When AgPdY$_2$ in P4/mmm, #123 ((110) in-plane biaxial strain of +2%) is calculated with optPBE-vdW, the mean atomic volume is 23.4 Å³ per atom.